Simulation summary

## Ba2PtZn (Amm2), on the lattice of Sr2PtZn
r²SCAN results
room-temperature resistivity: 60.5 μΩ-cm